formula & case & method & remark & result \\
\hline
peroxide-type STH defect (q = +2) in a-InGaZnO (In/Ga/Zn = 2/1/2) & on atoms within a few Å of an O site at the top of the valence band, originally bonded to In at 2.06 Å, In at 2.08 Å, Zn at 2.09 Å, Zn at 2.20 Å, Fermi level at the conduction band minimum, against the perfect film & HISS & a learned potential made the glass; not checked against measurements, and a related check on crystals missed; one site in one model & E_f (q = +2) 4.26 eV \\
H2O + In(OH)2(OInF(OH)(H2O))(H2O) = InF(OH)2(H2O) + In(OH)3(H2O) (aqueous, left to right) & non-ionized species at 1 mol·L⁻¹ in pure water, solvent not modeled explicitly & r2SCAN-D4/SMD//B3LYP-D4 & checked against only a few measurements & ΔG at 25 °C 40.4 kJ/mol \\
β-Si3N4(0001) with 6.0 NH2 and 6.0 NH per nm² & N atom (in C6H19HfN4; bonded to 2 H and N; accepting an H bond from N) of the adsorbed product of the step N-Hf(NEtMe)3* + N2H4 → N-Hf(NEtMe)2(NHNH2)* + HNEtMe (earlier: Hf(NEtMe)4 binds at N-H and loses NEtMe as HNEtMe), coverage 0.67 per nm² & HSE06 ΔSCF on r2SCAN+rVV10 geometries & not checked against measurements; the product may have lower forms & N 1s core-level shift with respect to N bound to 2 H and another N in gaseous N2H4 -2.13 eV \\
hydroxylated bixbyite In2O3(111) (3.4 bridging OH nm⁻²) & reaction O-H* + O-ZnEt* → (O)2Zn* + C2H6 (later ligand exchange; following O-H* + ZnEt2 → O-ZnEt* + C2H6; the grafted Zn is bonded to one O and one OH of the surface), cell cross-section 1.78 nm² parallel to the surface & HSE06-D3(BJ)//r2SCAN+rVV10 & not checked against measurements; may be largely strain & reaction energy to the separated products 1.44 eV; pre-desorption reaction energy (to adsorbed products) 1.13 eV; ΔE_des of the gaseous product 0.31 eV \\